compound	space group	system	theory	remark	result
TiTaGe	No. 189	-	rSCAN	-	calculated band gap 0.00 eV
Mo4ReS5Se5	P1	As substitutional on Se (site 4 of 5), substitution level 1/10	LDA	doubtful: the cells may differ in a second way, such as a distortion that only some of them made, so their differences needn't come from the stated change	density of states within about 0.4 eV of the Fermi level 0.172 states/eV per atom; net spin moment of the cell 0.002 μB; largest spin moment on one atom 0.001 μB
Ir$_3$Ni	No. 139	-	r2SCAN	-	calculated band gap 0.00 eV
Y$_3$ScC$_2$Se$_2$(11-20) surface	No. 156	9.1 Å slab	r²SCAN+D3(BJ)-ATM	-	ionization potential 3.93 eV
ScCrAs$_2$	No. 166	-	PBEsol	-	volume 17.6 Å³ per atom
MgHg$_2$SSe$_2$(010) surface	No. 36	10.9 Å slab	PBEsol	-	surface energy 0.28 J/m²
Ga$_4$N$_2$PAs	No. 6	neutral antisite Ga on the As sublattice (GaAs), 32-atom simulation cell	r2SCAN	-	density of states within about 0.4 eV of the Fermi level 0.089 states/eV per atom
Ba2Sr8Mg	C2/m	-	HSE06	-	density of states within about 0.4 eV of the Fermi level 1.175 states/eV per atom
GdOCl(100) surface	No. 129	3.9 Å slab	HSE06	-	electron affinity 1.83 eV
Pd$_2$AuZn$_6$(10-10) surface	No. 189	12.7 Å slab	PBEsol	-	density of states within about 0.2 eV of the Fermi level 0.323 states/eV per atom
Zr$_4$C$_2$PSe	No. 187	-	r2SCAN	-	density of states within about 0.4 eV of the Fermi level 0.333 states/eV per atom
YPdBC(100) surface	No. 129	11.1 Å slab	HSE06	doubtful: it includes the strain energy of another functional's geometry	surface energy 1.82 J/m²
Li2BaCaP2	P-3m1	neutral Ar interstitial, 54-atom cell, from the pure elements	PBEsol	-	formation energy 2.78 eV
ZnPVO$_5$	No. 15	neutral Zn vacancy ($\mathrm{Vac_{Zn}}$), 32-atom simulation cell	r²SCAN+D3(BJ)	-	calculated gap between filled and empty levels 0.324 eV
Ge$_2$VF$_8$	No. 12	neutral Ge interstitial ($\mathrm{Ge_{i}}$), 33-atom host supercell, chemical potentials taken from the elemental phases	r²SCAN+D3(BJ)	-	formation energy -0.34 eV
Ag2CrO2	P-3m1	(10-10) surface, 5.0 Å film	PBEsol	-	density of states within about 0.2 eV of the Fermi level 0.264 states/eV per atom; spin polarisation near the Fermi level 70.61 %; largest spin moment on one atom 2.151 μB
Ir2Co5Ni3	Cm	-	r2SCAN	-	density of states within about 0.4 eV of the Fermi level 0.936 states/eV per atom; spin polarisation near the Fermi level -48.35 %; largest spin moment on one atom 2.007 μB
Fe$_8$Zn	No. 139	-	HISS	-	calculated band gap 0.00 eV
Mg$_3$InAlO$_6$	No. 160	-	HSE06	-	calculated widest gap near the Fermi level 4.304 eV; calculated gap between filled and empty levels 4.304 eV
Sn3Ge3Se5Te	P3m1	Pb substituting for Sn (site 2 of 3), 1 in 9	r2SCAN	-	substitution energy -0.41 eV
Mg$_2$C$_3$(100) surface	No. 12	4.7 Å slab	r²SCAN+D3(BJ)	-	electron affinity 2.64 eV
In$_2$Ga$_2$SSe$_3$	No. 156	neutral Ga vacancy (VGa) (site 2 of 4), 48-atom simulation cell	HISS	-	calculated widest gap near the Fermi level 0.726 eV; calculated gap between filled and empty levels 0.000 eV
LiScPdSn(110) surface	No. 216	11.4 Å slab	WC	doubtful: it includes the strain energy of another functional's geometry	surface energy 1.28 J/m²
YbMnSb2	P4/nmm	Cd substituting for Sb (8-fold site), 1 in 16	PBEsol	doubtful; 4f moments left out	net spin moment of the cell 0.307 μB; largest spin moment on one atom 3.333 μB
Zr$_2$TiGa$_2$	No. 127	-	PBEsol+DMFT	-	largest lasting moment of a d shell in the paramagnet 0.707 μB; largest instantaneous moment of a d shell 1.722 μB; mass enhancement of the quasiparticles 1.378
In$_2$S$_3$	No. 36	freestanding sheet, number of layers: 2	r²SCAN-L	-	electron affinity 4.79 eV
hexagonal Pd2Ge	P-62m	Al substituting for Pd (4-fold site), 16.7% Al	r2SCAN	-	density of states within about 0.4 eV of the Fermi level 0.405 states/eV per atom
Ga$_6$P$_3$As$_2$Sb	No. 8	neutral Ga vacancy (VGa) (site 5 of 6), 36-atom host supercell, chemical potentials taken from the elemental phases	r2SCAN	doubtful	formation energy 3.25 eV
Hf$_3$TiO$_8$	No. 215	P substitutional on O (PO) (3-fold site), site fraction 1/16	PBEsol	-	net spin moment of the cell 1 μB; largest spin moment on one atom 0.328 μB
Li$_2$ZrO$_3$(010) surface	No. 65	14.2 Å slab	HSE12s	-	ionization potential 7.23 eV
HgLi$_2$SnTe$_4$	I$\bar{4}$2m	Pb substitutional on Sn, 1 in 4	HSE06	doubtful: it includes the strain energy of another functional's geometry	substitution energy 0.61 eV
CdHgZn$_6$TeSe$_7$	No. 8	-	Stillinger-Weber (force field)	-	transverse speed of sound in a polycrystal 2.259 km/s; elastic Debye temperature 258.0 K